Computed values

| crystal | case | theory | remark | ⁷¹Ga quadrupolar coupling constant C_Q [MHz] | ηQ |
|---|---|---|---|---|---|
| glassy InGaZnO4 | Ga atom (bonded to 4 O; 3.82 Å from the defect) at an O vacancy holding one H (charge -1; as H on metal; the missing O was bonded to 3 In and 1 Ga; nearest metals In at 2.1 Å, In at 2.3 Å, Ga at 2.4 Å, In at 2.6 Å and Ga at 3.7 Å) | r2SCAN | such values missed their lab check; a learned potential made the glass; metals trap two of the electrons, and in HSE06 such forms are almost never as stable as charge +1 | -16.7 | 0.68 |